First-principles data

(1-ethyl-1,4-cyclohexadiene)(ethylbenzene)ruthenium adsorbed on a full inhibitor layer of acetylacetone (enol) (bound by Hacac + NH2* → C5H7O2* + NH3; 3.4 per nm²) on amorphous Si3N4 with surface densities of 4.3 NH2 and 4.3 NH per nm² (1.16 nm² cell) was studied in transition-state theory on rev-vdW-DF2//r2SCAN+rVV10 (remark: not checked against measurements; crowded by its periodic images; one patch of a glass that a learned potential made; the slab has a lower form; with estimated vibrations), where its Ea(molecular desorption, 250 °C) in the Arrhenius rate law equals 0.72 eV, its lg(k_des/s⁻¹), molecular desorption, T = 150 °C equals 10.5 and its lg(k_des/s⁻¹), molecular desorption, T = 250 °C equals 12.2.
Trimethoxy(propyl)silane adsorbed on amorphous SiO2 with 4.1 OH per nm² (1.45 nm² cell) was studied in transition-state theory on HSE06-D3(BJ)//r2SCAN+rVV10 (remark: not checked against measurements; one patch of a glass that a learned potential made; the slab has a lower form), where its Ea(molecular desorption, 250 °C) in the Arrhenius rate law equals 1.44 eV, its lg(k_des/s⁻¹), molecular desorption, T = 150 °C equals 3.4, its lg(k_des/s⁻¹), molecular desorption, T = 250 °C equals 6.7, its lg(k_des/s⁻¹), molecular desorption, T = 350 °C equals 8.9 and its lg(k_des/s⁻¹), molecular desorption, T = 450 °C equals 10.5.